DFT results

At the HSE level, F<sub>3</sub>ISn<sub>2</sub> in Cmcm, No. 63 shows a calculated least direct gap of 3.32 eV.

At the r2SCAN+U level, MnNi<sub>4</sub>O<sub>5</sub> in I4/m, No. 87 shows a calculated least direct gap of 2.60 eV.